Simulation summary

a (110)-oriented Ga1 Ru1 Sc1 Zr1 surface (#99) (film 6.9 angstroms in thickness) was studied in r²SCAN+SOC, where its workfunction equals 4.2 eV.

a (110)-oriented Ag1 In4 La5 surface (#123) (film 7.8 angstroms in thickness) was studied in HSE06, where its workfunction equals 3.1 eV.

Ga1 Sn3 Sr2 Zn4 (#115) was studied in r2SCAN, where its density of states N(E) averaged over approximately E_F ± 0.4 eV equals 0.245 states/eV per atom.

Within PBEsol, Cd1 Mg2 Te4 Zn1 (#160) is found to have a lowest zone-center optical phonon frequency (negative if imaginary) of 26.04 cm-1.

As2 Ca1 Cu2 Sr1 (#164) was studied in HSE06, where its lattice parameter along the a axis equals 4.240 angstrom, its cell length c equals 8.207 angstrom, its theoretical density equals 5.258 g/cm3, its avg. NN distance r_NN equals 2.693 angstrom and its minimum atomic pair distance r_min equals 2.449 angstrom.

Sn3Te2S2 (P-1) was studied in HSE12s, where its density of states N(E) averaged over approximately E_F ± 0.4 eV equals 0.315 states/eV per atom.

Al4 Ba2 Cu1 Ga3 (#115) was studied in r2SCAN, where its density of states N(E) averaged over approximately E_F ± 0.4 eV equals 0.337 states/eV per atom.

The (110) surface of HfAlC2 (P4/mmm) (13.5 Å film) was studied in LDA, where its workfunction equals 4.6 eV.

Within PET-OMat-S (machine-learned potential), Al2 Ca1 Pt3 (#191) is found to have an E_f of -1.0 eV/atom.

Pt1 Rh2 Ru7 (#187) was studied in PET-OMAD-S (machine-learned potential), where its Hill shear modulus equals 159.9 GPa, its VRH-averaged elastic modulus E equals 409.5 GPa, its elastic stiffness c11 equals 549.2 GPa, its elastic stiffness c12 equals 182.0 GPa, its elastic stiffness c13 equals 194.9 GPa and its elastic stiffness c33 equals 555.5 GPa.

Within PBEsol+SOC, Na2Li2NpO5 (Cm) is found to have a maximum local spin moment of 0.959 μ_B, a maximum magnitude of the site-projected orbital moment of 0.619 μ_B and an E_mix (ref. Na4NpO5 and Li4NpO5, both I4/m) of 27.39 meV atom⁻¹.

The (110) surface of MgHfZrPd (P4mm) (13.8 Å film) was studied in HISS, where its workfunction equals 3.9 eV.

A neutral Li-on-Rh antisite defect in Ga2 Li1 Rh1 (#225) (64 atoms/cell) was studied in PBEsol+DMFT, where its largest paramagnetic-state d-shell local moment at long times equals 0.028 μ_B and its largest instantaneous d-shell magnetic moment equals 1.133 μ_B.

Within HSE06, Pb6 Se5 Te1 (#164) is found to have a computed width of the largest electronic gap close to E_F of 0.887 eV and a computed ε(lowest unoccupied) − ε(highest occupied) of 0.887 eV.

Within HSE06+D3(BJ), a two-dimensional crystal of O3 Sn2 (#12) (2 monolayers) is found to have a computed direct band gap of 2.803 eV.

Rb4Hg2O (C2/m) was studied in r2SCAN, where its E_f equals -0.6 eV/atom.

Within PBEsol, a neutral Zr monovacancy (site 3 of 3) in N6 Ti1 Zr5 (#12) (relative to the pure elements, supercell of 36 atoms) (remark: doubtful) is found to have a ΔE_f of 3.4 eV.

Within PBEsol, a Hg substitutional on Cd (site 2 of 3) in Cd3 I3 P1 (#6) (1 in every 12 substituted) is found to have a computed width of the largest electronic gap close to E_F of 1.313 eV and a computed ε(lowest unoccupied) − ε(highest occupied) of 1.313 eV.

A neutral Cd-on-Sn antisite defect (site 1 of 2) in Cd1 O2 Sn1 (#25) (relative to the pure elements, supercell of 24 atoms) was studied in rev-vdW-DF2 (remark: doubtful: a label or description may not fit the structure that was computed), where its ΔE_f equals 1.5 eV.

A neutral Ga vacancy (site 7 of 7) in Ga7P2Sb5 (Cm) (42-atom cell, from the pure elements) was studied in PBEsol+D3(BJ) (remark: doubtful: it includes the strain energy of another functional's geometry), where its ΔE_f equals 2.8 eV.

A Rb substitutional on K in Fe1 K1 O2 (#122) (1 in every 8 substituted) was studied in vdW-DF-cx, where its total spin magnetic moment of the cell equals 0.000 μ_B and its maximum local spin moment equals 3.535 μ_B.

The neutral Zn self-interstitial in Rh1 Sn1 Zn1 (#216) (relative to the pure elements, supercell of 24 atoms) was studied in SOGGA (remark: doubtful: it includes the strain energy of another functional's geometry), where its ΔE_f equals -0.3 eV.

A neutral In monovacancy (12-fold site) in In5 La1 Ru1 (#123) (28 atoms/cell) was studied in r2SCAN, where its mean outward NN displacement Δr around the defect equals -0.005 angstrom and its maximum atomic displacement in the host lattice equals 0.021 angstrom.

Within TM, a neutral Nb monovacancy in Nb2 Si2 Ta1 (#127) (relative to the pure elements, supercell of 30 atoms) (remark: doubtful: it includes the strain energy of another functional's geometry) is found to have a ΔE_f of 3.0 eV.

CsRbBi2O5 (P1) was studied in mTASK, where its computed band-gap energy equals 2.0 eV.

Within HSE06, a (101)-oriented Ge3 Ni1 Ti4 surface (#140) (film 11.0 angstroms in thickness) is found to have a computed band-gap energy of 0.0 eV.

Within r2SCAN, a (100)-oriented Ag2 Cu7 surface (#12) (film 5.2 angstroms in thickness) is found to have a computed band-gap energy of 0.0 eV.

Ti2Ta2Pt4Al5Cu3 (Fmm2) was studied in r2SCAN, where its E_f equals -0.5 eV/atom.

Within r2SCAN, the neutral O self-interstitial in Ca1 Ir1 O8 Ti2 (#65) (24 atoms/cell) is found to have a density of states N(E) averaged over approximately E_F ± 0.4 eV of 0.419 states/eV per atom.

Al3 Ga2 N4 P1 (#160) was studied in HSE06, where its density of states N(E) averaged over approximately E_F ± 0.4 eV equals 0.047 states/eV per atom.

Within PBEsol, a neutral Pd monovacancy (next to 10 Pd and 2 Ti) in Pd8 Ti1 (#139) (27 atoms/cell) is found to have a density of states N(E) averaged over approximately E_F ± 0.4 eV of 0.851 states/eV per atom.

Within r2SCAN, Ir3 Ni1 (#139) is found to have a volume per atom of 13 Å^3/atom.